| Formula | Case | Functional | Remark | Initial-state O 1s binding-energy shift (relative to its element's mean in the defect-free film) [eV] | Initial-state O 1s binding-energy shift (relative to the same atom without the defect) [eV] |
|---|---|---|---|---|---|
| amorphous oxide with a metal composition of In:Ga:Zn = 1:3:6 | O atom (bonded to 2 In and 1 Zn; 3.04 Å from the defect) at an O vacancy with one H 4.0 Å away (charge -1; as H on metal; the missing O was bonded to 2 Ga and 2 Zn; the metals nearest to the vacant site are Ga at 1.3 Å, Zn at 1.8 Å, Zn at 2.0 Å, Zn at 3.1 Å and Ga at 3.6 Å) | DFT-r2SCAN | not checked against measurements; a learned potential made the glass; metals trap two of the electrons, and in HSE06 such forms are almost never as stable as charge +1; includes a lasting rearrangement of the glass; without the cell's charged background, about 0.2 eV higher per unit of positive charge; with the core hole its sign may differ | 0.34 | 0.10 |
| non-crystalline In-Ga oxide of metal composition In:Ga = 1:5 | O atom (bonded to 2 In and 1 Ga; 3.68 Å from the defect) at an O vacancy holding one H (charge -1; as H on metal; the missing O was bonded to 1 In and 2 Ga; nearest metals Ga at 1.8 Å, In at 2.1 Å, Ga at 2.1 Å, Ga at 3.4 Å and Ga at 3.6 Å) | DFT-r2SCAN | not checked against measurements; a learned potential made the glass; metals trap two of the electrons, and in HSE06 such forms are almost never as stable as charge +1; without the cell's charged background, about 0.2 eV higher per unit of positive charge; with the core hole its sign may differ | -0.68 | -0.24 |
| amorphous In-Ga oxide (In:Ga = 3:1) | O atom (bonded to 3 In and 1 Ga; 3.51 Å from the defect) at an O vacancy holding one H (charge +1; as H on metal; the missing O was bonded to 3 In; nearest metals In at 2.2 Å, In at 2.5 Å, In at 2.6 Å, In at 2.8 Å and Ga at 3.0 Å) | DFT-r2SCAN | not checked against measurements; a learned potential made the glass; without the cell's charged background, about 0.2 eV higher per unit of positive charge; with the core hole its sign may differ | -0.12 | -0.01 |
| amorphous oxide with a metal composition of In:Ga:Zn = 2:3:1 | O atom (bonded to 2 In and 1 Ga; 2.40 Å from the defect) at an O vacancy holding two H (charge 0; as two H on metals; the missing O was bonded to 2 In and 2 Ga; nearest metals Ga at 2.2 Å, In at 2.3 Å, In at 2.4 Å, Ga at 2.5 Å and In at 3.4 Å) | DFT-r2SCAN | not checked against measurements; a learned potential made the glass; with the core hole its sign may differ | -0.01 | -0.32 |
| amorphous oxide with a metal composition of In:Ga:Zn = 1:2:1 | O atom (bonded to 2 In and 2 Zn; 3.00 Å from the defect) at interstitial H (charge +1; as a hydroxyl; nearest metals Ga at 2.5 Å, Zn at 2.5 Å, Zn at 2.6 Å, In at 2.8 Å and Ga at 3.0 Å) | DFT-r2SCAN | not checked against measurements; a learned potential made the glass; without the cell's charged background, about 0.2 eV higher per unit of positive charge; with the core hole its sign may differ | 0.41 | 0.05 |
| amorphous oxide with a metal composition of In:Ga:Zn = 4:2:3 | O atom (bonded to 2 In and 2 Zn; 3.38 Å from the defect) at an O vacancy with one H 3.4 Å away (charge -1; as H on metal; the missing O was bonded to 1 In, 1 Ga and 2 Zn; the metals nearest to the vacant site are In at 1.4 Å, In at 2.1 Å, In at 2.1 Å, Zn at 3.0 Å and Ga at 3.4 Å) | DFT-r2SCAN | not checked against measurements; a learned potential made the glass; metals trap two of the electrons, and in HSE06 such forms are almost never as stable as charge +1; without the cell's charged background, about 0.2 eV higher per unit of positive charge; with the core hole its sign may differ | -0.46 | -0.11 |
| amorphous oxide with a metal composition of In:Ga:Zn = 1:4:1 | O atom (bonded to 2 In and 1 Ga; 3.78 Å from the defect) at interstitial H (charge -1; as a hydroxyl; nearest metals Ga at 2.3 Å, Zn at 2.6 Å, Ga at 2.6 Å, In at 2.8 Å and Zn at 2.9 Å) | DFT-r2SCAN | not checked against measurements; a learned potential made the glass; metals trap two of the electrons, and in HSE06 such forms are almost never as stable as charge +1; includes a lasting rearrangement of the glass; without the cell's charged background, about 0.2 eV higher per unit of positive charge; with the core hole its sign may differ | -0.29 | -0.16 |
| non-crystalline Ga-Zn oxide of metal composition Ga:Zn = 2:1 | O atom (bonded to 2 Ga and 2 Zn; to 1 Ga and 2 Zn without the defect; 2.59 Å from the defect) at interstitial H (charge -1; as a hydroxyl; nearest metals Ga at 2.4 Å, Ga at 2.4 Å, Ga at 2.7 Å, Zn at 2.8 Å and Ga at 3.1 Å) | DFT-r2SCAN | not checked against measurements; a learned potential made the glass; metals trap two of the electrons; includes a lasting rearrangement of the glass; without the cell's charged background, about 0.2 eV higher per unit of positive charge; with the core hole its sign may differ | -0.41 | 0.33 |